Calculated properties

gas-phase dissociative ionization e⁻ + Co(vtms)(CO)2(NO) → Co(vtms)(CO)2 + NO⁺ + 2 e⁻, vtms: vinyltrimethylsilane; ωB97M-V//ωB97X-D3(BJ) (remark: not checked against measurements; spin-contaminated); thermochemical threshold energy at 0 K: 10.44 eV
the gas-phase ion-pair formation e⁻ + IrCp(CO) → IrCp⁻ + CO⁺ + e⁻; CCSD(T)//ωB97X-D3(BJ) (remark: not checked against measurements; a ground state's spin is unsure); thermochemical threshold energy at 0 K: 15.60 eV
gas-phase dissociative ionization e⁻ + NbO(OH)(OiPr)2 → Nb(OH)(OiPr)2 + O⁺ + 2 e⁻; ωB97M-V//ωB97X-D3(BJ) (remark: not checked against measurements; a ground state's spin is unsure); thermochemical threshold energy at 0 K: 21.37 eV
gas-phase ion-pair formation e⁻ + Pd(MeCp)(allyl) → Pd(allyl)⁺ + MeCp⁻ + e⁻; ωB97M-V//ωB97X-D3(BJ) (remark: not checked against measurements); thermochemical threshold energy at 0 K: 7.71 eV
gas-phase dissociative electron attachment e⁻ + ZnH(NHtBu) → Zn(NHtBu) + H⁻; CCSD(T)//ωB97X-D3(BJ) (remark: not checked against measurements); thermochemical threshold energy at 0 K: 2.79 eV
gas-phase dissociative ionization e⁻ + TeH(NEt2) → TeH + NEt2⁺ (rearranged) + 2 e⁻; CCSD(T)//ωB97X-D3(BJ) (remark: not checked against measurements); thermochemical threshold energy at 0 K: 6.79 eV
gas-phase dissociative ionization e⁻ + MnCp(CO)(PF3) → Mn(CO)(PF3)⁺ + Cp + 2 e⁻; PBE0-D3(BJ)//ωB97X-D3(BJ) (remark: not checked against measurements; a ground state's spin is unsure); thermochemical threshold energy at 0 K: 10.03 eV
gas-phase dissociative electron attachment e⁻ + Zr(NMe2)3(O2CH) → Zr(NMe2)2(O2CH)⁻ + NMe2; B2GP-PLYP-D3(BJ)//ωB97X-D3(BJ) (remark: not checked against measurements); thermochemical threshold energy at 0 K: 3.63 eV
gas-phase dissociative electron attachment e⁻ + NbCl4(OSiMe3) → NbCl3(OSiMe3) + Cl⁻; B2GP-PLYP-D3(BJ)//ωB97X-D3(BJ) (remark: not checked against measurements); thermochemical threshold energy at 0 K: -0.20 eV
gas-phase dissociative ionization e⁻ + Pt(C2Me2)(CO)2 → Pt(CO)2⁺ + MeC≡CMe + 2 e⁻, C2Me2: 2-butyne; ωB97M-V//ωB97X-D3(BJ) (remark: not checked against measurements; far from the other functionals); thermochemical threshold energy at 0 K: 9.94 eV
gas-phase dissociative ionization e⁻ + Si(NMe2)3 → Si(NMe2)2 + NMe2⁺ (rearranged) + 2 e⁻; ωB97M-V//ωB97X-D3(BJ) (remark: not checked against measurements); thermochemical threshold energy at 0 K: 7.64 eV
Cl⁻ loss from gaseous TiCl$_{4}$(py) upon electron attachment to leave TiCl$_{3}$(py), py: pyridine; PBE0-D3(BJ)//ωB97X-D3(BJ) (remark: not checked against measurements); thermochemical threshold energy at 0 K: -0.51 eV
gas-phase dissociative electron attachment e⁻ + SeMe(OtBu) → SeMe + OtBu⁻; ωB97M-V//ωB97X-D3(BJ) (remark: not checked against measurements); thermochemical threshold energy at 0 K: 0.48 eV
gas-phase dissociative ionization e⁻ + B(CH2Ph)Cl2 → B(CH2Ph)Cl⁺ (rearranged) + Cl + 2 e⁻; CCSD(T)//ωB97X-D3(BJ) (remark: not checked against measurements); thermochemical threshold energy at 0 K: 11.48 eV
gas-phase electron-impact dissociative ionization of NbCl$_{5}$·py to neutral NbCl$_{5}$ + pyridine⁺, with 2 electrons outgoing, py: pyridine; B2GP-PLYP-D3(BJ)//ωB97X-D3(BJ) (remark: not checked against measurements); thermochemical threshold energy at 0 K: 10.39 eV
gas-phase dissociative ionization e⁻ + GaMe2(hmds) → GaMe(hmds) + CH3⁺ + 2 e⁻, hmds: bis(trimethylsilyl)amido; B2GP-PLYP-D3(BJ)//ωB97X-D3(BJ) (remark: not checked against measurements); thermochemical threshold energy at 0 K: 12.95 eV